[HISS + one-dimensional multiphonon theory with HSE06 coupling] monoclinic hafnium oxide, S_O, O site type: 3 × Hf at mean 2.08 Å, spin polarization 1 μB at q = +3 and 0 μB at q = +2 (remark: it has rearranged away from the named sites; one charge is never the lowest (negative U); the host also self-traps holes; the repulsion is overstated; such values missed their lab check badly, and real capture can be far faster): direct nonradiative multiphonon hole capture cross section at T = 300 K, initial charge state +2 = 1.8e-22 cm²
[r²SCAN + one-dimensional multiphonon theory with HSE06 coupling] 4H-SiC (space group P63mc), Cl on C's site, on the hexagonal site of C, net spin 0 μB at charge +1 and 1 μB at charge 0 (remark: the spin is unsure; a lower electronic state was found; the carrier changes its orbital on the way; from an extrapolated curve; near or past the s-wave limit, so it only shows fast capture; such values missed their lab check badly, and real capture can be far faster): direct multiphonon electron capture cross-section at 300 K, charge state +1 = 2.6e-13 cm²
[DD-r²SCAN + one-dimensional multiphonon theory with HSE06 coupling] zinc-blende Si₀.₅Ge₀.₅, Tc_Si, alloy with ordered site occupancy, spin-only moment 2 μ_B at charge state +1, 1 μ_B at charge state 0 (remark: other routes probably dominate; such values missed their lab check badly, and real capture can be far faster): direct nonradiative multiphonon hole capture cross section at T = 300 K, initial charge state 0 = 1.1e-19 cm²
[HSE06 + one-dimensional multiphonon theory] gallium nitride (GaN), Oᵢ, μ_tot(q = -1) = 1 μB, μ_tot(q = -2) = 0 μB, q = -2 in a metastable atomic configuration (remark: one charge is never the lowest (negative U); depends on where the coupling is taken; such values missed their lab check badly, and real capture can be far faster): direct multiphonon electron capture cross-section at 300 K, charge state -1 = 1.1e-19 cm², direct multiphonon electron capture cross-section at 150 K, charge state -1 = 1e-20 cm², direct multiphonon electron capture cross-section at 450 K, charge state -1 = 3.3e-19 cm², electron capture coefficient Cn at 300 K by direct multiphonon capture, initial charge state -1 = 2.8e-12 cm³/s, Eσ for electron capture near 300 K, initial charge state q = -1 = 0.08 eV
[r²SCAN + one-dimensional multiphonon theory with HSE06 coupling] beta-silicon nitride (space group P6₃/m), V_Si, overall spin moment 2 μB when the defect charge is 0, 1 μB when it is -1 (remark: from an extrapolated curve; near or past the s-wave limit, so it only shows fast capture; such values missed their lab check badly, and real capture can be far faster): direct nonradiative multiphonon hole capture cross section at T = 300 K, initial charge state -1 = 4.2e-13 cm²
[DD-r²SCAN + one-dimensional multiphonon theory with HSE06 coupling] α-quartz silica, Re_Si, μ_tot(q = -1) = 4 μB, μ_tot(q = -2) = 3 μB, q = -1 in a metastable atomic configuration (remark: a lower electronic state was found; one vibration describes it poorly; the repulsion is overstated; such values missed their lab check badly, and real capture can be far faster): direct multiphonon electron capture cross-section at 300 K, charge state -1 = 3e-18 cm²
[r²SCAN + one-dimensional multiphonon theory with HSE06 coupling] β-gallium oxide (space group C2/m), Ni_Ga, Ga site type: 6 × O at mean 2.00 Å, spin polarization 0 μB at q = +1 and 1 μB at q = 0 (remark: from an extrapolated curve; other routes probably dominate; such values missed their lab check badly, and real capture can be far faster): direct multiphonon electron capture cross-section at 300 K, charge state +1 = 2.7e-19 cm²
[HSE06 + one-dimensional multiphonon theory] silicon (Si), Pt_Si, overall spin moment 0 μB when the defect charge is 0, 1 μB when it is -1 (remark: the spin is unsure; the carrier changes its orbital on the way; from an extrapolated curve; such values missed their lab check badly, and real capture can be far faster): direct multiphonon electron capture cross-section at 300 K, charge state 0 = 2.4e-16 cm², direct multiphonon electron capture cross-section at 150 K, charge state 0 = 2.4e-16 cm², direct multiphonon electron capture cross-section at 450 K, charge state 0 = 2.2e-16 cm², electron capture coefficient Cn at 300 K by direct multiphonon capture, initial charge state 0 = 5.1e-09 cm³/s, Eσ for electron capture near 300 K, initial charge state q = 0 = 0.00 eV
[DD-r²SCAN + one-dimensional multiphonon theory with HSE06 coupling] monoclinic zirconia (space group P2₁/c), Hg_Zr, overall spin moment 0 μB when the defect charge is +2, 1 μB when it is +1 (remark: the host also self-traps holes; such values missed their lab check badly, and real capture can be far faster): direct nonradiative multiphonon hole capture cross section at T = 300 K, initial charge state +1 = 1.5e-17 cm²
[HISS + one-dimensional multiphonon theory with HSE06 coupling] InGaZnO4 (space group P2/m), Zn on Ga's site, with its cations ordered, net spin 2 μB at charge +1 and 1 μB at charge 0, in a metastable form at charge +1 (remark: from an extrapolated curve; near or past the s-wave limit, so it only shows fast capture; such values missed their lab check badly, and real capture can be far faster): direct nonradiative multiphonon hole capture cross section at T = 300 K, initial charge state 0 = 1.5e-15 cm²
[HSE06 + one-dimensional multiphonon theory] zinc oxide (ZnO), (V_O–Hᵢ) defect complex, μ_tot(q = +3) = 0 μB, μ_tot(q = +2) = 1 μB, q = +2 in a metastable atomic configuration (remark: one charge is never the lowest (negative U); the pair isn't bound at some charges; from an extrapolated curve; near or past the s-wave limit, so it only shows fast capture; such values missed their lab check badly, and real capture can be far faster): direct multiphonon electron capture cross-section at 300 K, charge state +3 = 1.9e-11 cm², direct multiphonon electron capture cross-section at 150 K, charge state +3 = 4.3e-11 cm², direct multiphonon electron capture cross-section at 450 K, charge state +3 = 1.1e-11 cm², electron capture coefficient Cn at 300 K by direct multiphonon capture, initial charge state +3 = 0.00045 cm³/s, Eσ for electron capture near 300 K, initial charge state q = +3 = -0.03 eV